Crystal	Theory	Remark	Result
cubic CeO₂(111) on a tetragonal Bi₂O₂Se(101) substrate	r2SCAN+rVV10 with HSE06 band edges	-	conduction band lineup (CeO₂ measured from Bi₂O₂Se) 0.22 eV
P63mc BeO(10-10) on Fm-3m PbS(100)	r2SCAN+rVV10 with HSE06 band edges	this method missed its lab check	conduction band lineup (BeO measured from PbS) 5.62 eV
monoclinic Bi₂Se₃O₁₀(110) on an orthorhombic CuSbS₂(001) substrate	r2SCAN+rVV10 with HSE06 band edges	-	conduction band lineup (Bi₂Se₃O₁₀ measured from CuSbS₂) -0.01 eV
Fm-3m PbS(111) on Pmn21 Cu3AsS4(010)	r2SCAN+rVV10 with HSE06 band edges	this method missed its lab check	conduction band lineup (PbS measured from Cu₃AsS₄) 0.25 eV
orthorhombic Bi₂SiO₅(110) on a cubic Cu₃TaS₄(110) substrate	r2SCAN+rVV10 with HSE06 band edges	this method missed its lab check	conduction band lineup (Bi₂SiO₅ measured from Cu₃TaS₄) -0.28 eV
antifluorite Li₂O(111) on a rhombohedral Bi₂GeTe₄(0001) substrate	r2SCAN+rVV10 with HSE06 band edges	this method missed its lab check	conduction band lineup (Li₂O measured from Bi₂GeTe₄) 6.08 eV
hexagonal InN(10-10) on a tetragonal BiOBr(001) substrate	r2SCAN+rVV10 with HSE06 band edges	this method missed its lab check	conduction band lineup (InN measured from BiOBr) 0.44 eV
monoclinic Bi₂O₃(010) on a tetragonal ZnF₂(101) substrate	r2SCAN+rVV10 with HSE06 band edges	this method missed its lab check	conduction band lineup (Bi₂O₃ measured from ZnF₂) -0.18 eV